Computed values

Compound	System	Theory	Remark	Distance from the As atom to its nearest neighbour, O (charge +3) [Å]	Distance from the As atom to its nearest neighbour, Cu (charge +2) [Å]
cuprite (Cu2O)	As_i	r²SCAN	this charge state isn't settled	2.38	2.40